Compound	System	Functional	Mean in-plane 2D stress (positive = tensile) [N/m]
HfZrTe2Se2	nanosheet, ε_biax = +1.6% in plane	GGA-PBE	0.836
WMoO6	sheet, +1.6% biaxial strain in its plane	GGA-PBEsol	4.787